Computed values

Task: estimate the PBE0-D3(BJ)/SMD//B3LYP-D4 result for the aqueous reaction Si(OH)2(OSiH3)(C(CH3)3) + H3PO4 → Si(OH)2(C(CH3)3)(OP(O)(OH)2) + SiH3(OH) (1 mol dm⁻³ in pure water, undissociated forms, no explicit solvent) (remark: checked against only a few measurements).
Answer: ΔrG(25 °C) 5.6 kJ/mol